[r2SCAN+D3(BJ)] AgS8V4 (No. 119): average DOS within approximately ±0.4 eV of the Fermi level = 0.858 states/eV per atom
[hybrid DFT (HSE06)] θ-Al2Cu, vanadium dopant on a Cu site, doped with 12.5% vanadium: average DOS within approximately ±0.4 eV of the Fermi level = 0.338 states/eV per atom
[DFT (LDA)] Ru2FeAl (R-3m), Mn substituting for Ru, 1 in 16: average DOS within approximately ±0.4 eV of the Fermi level = 0.916 states/eV per atom, spin polarization near the Fermi level = 1.34 %, total spin moment per cell = 0.481 Bohr magnetons, maximum local spin moment = 2.551 Bohr magnetons
[DFT (r2SCAN)] Au4MgSc2Sr (No. 166): average DOS within approximately ±0.4 eV of the Fermi level = 0.595 states/eV per atom